Calculated properties

* reaction Ru(cod)(CO)3* → Ru(cod)(CO)2* + CO* on Ru(0001) precovered with 7.5 NH per nm², 1.59 nm² cell, cod: 1,5-cyclooctadiene: harmonic transition-state theory on r2SCAN+rVV10//rev-vdW-DF2 (remark: the same calculation in rev-vdW-DF2 missed its lab check on clean surfaces' barriers; the layer has a lower arrangement that the search missed; may be too fast, as any rise to the separated fragments isn't counted) log10 of the unblocked reaction probability per gas-surface encounter at 300 °C (no blocking by the layer) 0.0
* the reaction Ir(EtCp)(cod)* → Ir(cyclo[C(CHCH3)CHCHCHCH])(cod)* + H* on Ir(211) precovered with 7.7 CO per nm², 1.82 nm² cell, cod: 1,5-cyclooctadiene: harmonic transition-state theory on optB88-vdW//rev-vdW-DF2 (remark: the same calculation in rev-vdW-DF2 missed its lab check on clean surfaces' barriers; any barrier to entering the layer is left out; may be too fast, as any rise to the separated fragments isn't counted) log10 of the unblocked reaction probability per gas-surface encounter at 300 °C (no blocking by the layer) 0.0
* WSi$_{2}$(112) surface reaction WF$_{6}$* → WF$_{5}$* + F* (tetragonal structure, Si-terminated slab, 14.5 at./nm² of preadsorbed F), supercell area of 1.24 nm²: harmonic transition-state theory on optB88-vdW//rev-vdW-DF2 (remark: the same calculation in rev-vdW-DF2 missed its lab check on clean surfaces' barriers; the barrier may be too high, as the path starts above the reactants' lowest state; the surface itself rearranges; counts from the reactant's rearranged layer; the top may be too high, as its layer is in a higher form than the reactant's; may include a further rebuilding of the surface; no saddle, and the path may rise further; may be too fast, as any rise to the separated fragments isn't counted) log10 of the unblocked reaction probability per gas-surface encounter at 300 °C (no blocking by the layer) -9.0
* reaction Ru(C6H6)(chd)* → Ru(cyclo[CH2CHCHCHCHCH])(C6H6)* + H* on Al-terminated RuAl(100) precovered with 1.9 CH3CH(CH2)CH3 per nm², 1.61 nm² cell, chd: 1,3-cyclohexadiene: harmonic transition-state theory on RPBE//rev-vdW-DF2 (remark: may be too fast, as any rise to the separated fragments isn't counted) log10 of the unblocked reaction probability per gas-surface encounter at 300 °C (no blocking by the layer) -21.1